1. ScRhPd2H2 in C2: r2SCAN resistivity at 300 K of a square wire 8 nm wide in r2SCAN 32.1 μΩ cm
2. KInS2 in I-42d: r2SCAN density 3.13 g/cm³, energy above competing phases 35 meV/atom, cohesive energy 3.42 eV/atom
3. Ti3H5Se8 in P-1: r²SCAN+D4 volume 20.0 Å³/atom
4. SiPCl in Pnnm: r²SCAN+D4 with independent particles and HSE06's gap Abbe number 14.9
5. Tb6MgO6Cl8 in P-3m1, temperature: 300: Boltzmann equation in r²SCAN+rVV10 mean width of the phonons, as a share of their frequency, in r2SCAN with dispersion forces at 300 K 1.5 %, share of the lattice thermal conductivity that is tunnelling between modes at 300 K by the Boltzmann equation in r2SCAN 1 %
6. PbCN2 in P2_1/m: r²SCAN+rVV10 hole mass in the heaviest direction 2.22 mₑ, holes' distance to the next band at their edge 0.69 eV, electrons' least distance to the next band, among the states near their edge 1.87 eV, holes' least distance to the next band, among the states near their edge 0.28 eV, hole mass in the lightest direction within the layers 0.32 mₑ, ratio of the heaviest to the lightest hole mass within the layers 3.3
7. SrInGa2Pb in I-4m2: r2SCAN magnetic moment 0.00 μB/atom
8. ZrGeTe4 in Cmc2_1: HSE06 calculated least direct gap 0.91 eV
9. LiSr2TcH6 in Fm-3m: r²SCAN+rVV10 magnetic moment 0.00 μB/atom
10. MgSnSb2Br4 in P3m1: r2SCAN electron effective mass 0.72 m_e
11. YCuS2 in Pnma: DD-r²SCANH with spin-orbit coupling calculated band gap 2.80 eV
12. RuSe2 in Pnnm: r²SCAN+rVV10 formation energy -0.53 eV/atom [experimental value: RuSe2 (Pa-3): formation enthalpy = -38.6 kcal/mol (298 K)]